crystal, symmetry, system, theory, remark, result
Pd8STe, "P-4, no. 81", -1.6% isotropic strain within the (001) plane, PBEsol, without LO-TO splitting, ω_max(Γ) 293 cm-1
IrRh, P-6m2, -, HSE06, -, atomic volume 13.7 Å³ per atom